First-principles data

Task: estimate the r2SCAN+rVV10 result for a lone Gd ad-atom on Ag(111).
Answer: shortest distance to an Ag atom at the most stable adsorption site 2.84 Å, Δz from the clean surface's topmost atom, at the most stable binding site 2.17 Å, QTAIM (Bader) charge at the minimum-energy site 1.23 e, abs(μ_spin) on the adatom (Hirshfeld, lowest site) 7.76 μB and ΔE_hcp-fcc -0.008 eV

Q: What does GGA-PBEsol give for an isolated Co adatom on a pseudomorphic Ag monolayer on Pt(111) (remark: the added element's arrangement is assumed)?
A: The nearest-neighbor Ag distance at the saddle point of the minimum-barrier hop is 2.46 Å, the elevation above the unadsorbed surface's outermost atom at the activated state of the easiest hop is 1.89 Å, the Bader partial charge at the lowest-barrier hop's transition state is 0.27 e and the unsigned Hirshfeld spin moment of the adatom in the transition state for the easiest hop is 2.18 μB.